Computed values

compound & symmetry & case & functional & remark & result \\
\hline
anatase (titanium dioxide) & - & magnesium at the titanium position, μ$_{tot}$(q = -1) = 1 μB, μ$_{tot}$(q = -2) = 0 μB & DD-r2SCAN & one charge is never the lowest (negative U); from an extrapolated curve; such barriers missed their lab check, and real ones can be far lower & Marcus barrier height for electron trapping at the defect with charge -1 0.32 eV \\
4H-silicon carbide & P6$_{3}$mc & chlorine–carbon defect pair (Cl$_{C}$–C$_{Si}$), at the h site of C and the k site of Si, spin moment 0 μB in charge state +1 and 1 μB in charge state 0 & DD-r2SCAN & such barriers missed their lab check, and real ones can be far lower & Marcus barrier height for electron trapping at the defect with charge +1 0.00 eV; ΔE$_{b}$ for h⁺ capture (Marcus), initial charge state 0 1.41 eV \\